amorphous indium gallium oxide with an atomic In:Ga ratio of 1:2, Ga atom (bonded to 4 O; 2.78 Å from the defect) at interstitial H (charge -1; as a hydroxyl; nearest metals Ga at 2.5 Å, In at 2.6 Å, Ga at 2.8 Å, In at 2.9 Å and Ga at 2.9 Å) / r²SCAN (remark: not checked against measurements; a learned potential made the glass; metals trap two of the electrons, and in HSE06 such forms are almost never as stable as charge +1; includes a lasting rearrangement of the glass; without the cell's charged background, about 0.2 eV higher per unit of positive charge; with the core hole its sign may differ) / initial-state Ga 1s binding-energy shift (relative to its element's mean in the defect-free film) 0.15 eV / initial-state Ga 1s binding-energy shift (relative to the same atom without the defect) 0.37 eV
a-InGaZnO (In:Ga:Zn = 1:4:1), Ga atom (bonded to 4 O; 3.69 Å from the defect) at interstitial H (charge -1; as a hydroxyl; nearest metals Ga at 2.3 Å, Zn at 2.6 Å, Ga at 2.6 Å, In at 2.8 Å and Zn at 2.9 Å) / r²SCAN (remark: not checked against measurements; a learned potential made the glass; metals trap two of the electrons, and in HSE06 such forms are almost never as stable as charge +1; includes a lasting rearrangement of the glass; without the cell's charged background, about 0.2 eV higher per unit of positive charge; with the core hole its sign may differ) / initial-state Ga 1s binding-energy shift (relative to its element's mean in the defect-free film) 0.13 eV / initial-state Ga 1s binding-energy shift (relative to the same atom without the defect) 0.05 eV
amorphous Ga-Zn oxide (Ga:Zn = 5:1), Ga atom (bonded to 6 O; 3.41 Å from the defect) at an O vacancy holding two H (charge 0; as two H on metals; the missing O was bonded to 3 Ga; nearest metals Ga at 1.7 Å, Ga at 1.9 Å, Ga at 2.3 Å, Ga at 3.3 Å and Ga at 3.4 Å) / r²SCAN (remark: not checked against measurements; a learned potential made the glass; with the core hole its sign may differ) / initial-state Ga 1s binding-energy shift (relative to its element's mean in the defect-free film) -0.28 eV / initial-state Ga 1s binding-energy shift (relative to the same atom without the defect) -0.05 eV
amorphous In-Ga oxide (In:Ga = 1:5), Ga atom (bonded to 5 O; 3.45 Å from the defect) at an O vacancy holding one H (charge +1; as H on metal; the missing O was bonded to 1 In and 2 Ga; nearest metals Ga at 2.0 Å, In at 2.1 Å, Ga at 3.0 Å, Ga at 3.1 Å and Ga at 3.6 Å) / r²SCAN (remark: not checked against measurements; a learned potential made the glass; without the cell's charged background, about 0.2 eV higher per unit of positive charge; with the core hole its sign may differ) / initial-state Ga 1s binding-energy shift (relative to its element's mean in the defect-free film) -0.09 eV / initial-state Ga 1s binding-energy shift (relative to the same atom without the defect) 0.01 eV
amorphous Ga-Zn oxide (Ga:Zn = 1:2), Ga atom (bonded to 4 O; 2.12 Å from the defect) at an O vacancy with one H 4.0 Å away (charge -1; as H on metal; the missing O was bonded to 1 Ga and 2 Zn; the metals nearest to the vacant site are Zn at 1.4 Å, Zn at 1.7 Å, Ga at 2.1 Å, Ga at 3.1 Å and Zn at 3.2 Å) / r²SCAN (remark: not checked against measurements; a learned potential made the glass; metals trap two of the electrons, and in HSE06 such forms are almost never as stable as charge +1; without the cell's charged background, about 0.2 eV higher per unit of positive charge; with the core hole its sign may differ) / initial-state Ga 1s binding-energy shift (relative to its element's mean in the defect-free film) 0.19 eV / initial-state Ga 1s binding-energy shift (relative to the same atom without the defect) 0.50 eV
amorphous indium gallium oxide with an atomic In:Ga ratio of 1:1, Ga atom (bonded to 4 O; 3.61 Å from the defect) at an O vacancy (charge 0; the missing O was bonded to 3 In and 1 Ga; nearest metals Ga at 1.6 Å, In at 2.1 Å, In at 2.6 Å, In at 2.6 Å and Ga at 3.6 Å) / r²SCAN (remark: not checked against measurements; a learned potential made the glass; with the core hole its sign may differ) / initial-state Ga 1s binding-energy shift (relative to its element's mean in the defect-free film) 0.50 eV / initial-state Ga 1s binding-energy shift (relative to the same atom without the defect) 0.03 eV
amorphous Ga-Zn oxide (Ga:Zn = 2:1), Ga atom (bonded to 4 O; 2.33 Å from the defect) at interstitial H (charge -1; as a hydroxyl; nearest metals Ga at 2.3 Å, Zn at 2.4 Å, Ga at 2.5 Å, Ga at 2.5 Å and Zn at 2.7 Å) / r²SCAN (remark: not checked against measurements; a learned potential made the glass; metals trap two of the electrons; includes a lasting rearrangement of the glass; without the cell's charged background, about 0.2 eV higher per unit of positive charge; with the core hole its sign may differ) / initial-state Ga 1s binding-energy shift (relative to its element's mean in the defect-free film) 0.24 eV / initial-state Ga 1s binding-energy shift (relative to the same atom without the defect) 0.74 eV
a-InGaZnO (In:Ga:Zn = 1:2:1), Ga atom (bonded to 5 O and 1 H; to 5 O without the defect; 2.11 Å from the defect) at an O vacancy with one H 3.9 Å away (charge -1; as H on metal; the missing O was bonded to 1 In and 2 Ga; the metals nearest to the vacant site are In at 1.4 Å, Ga at 1.7 Å, Zn at 2.2 Å, Ga at 2.8 Å and Zn at 3.6 Å) / r²SCAN (remark: not checked against measurements; a learned potential made the glass; metals trap two of the electrons, and in HSE06 such forms are almost never as stable as charge +1; without the cell's charged background, about 0.2 eV higher per unit of positive charge; with the core hole its sign may differ) / initial-state Ga 1s binding-energy shift (relative to its element's mean in the defect-free film) 0.15 eV / initial-state Ga 1s binding-energy shift (relative to the same atom without the defect) 0.05 eV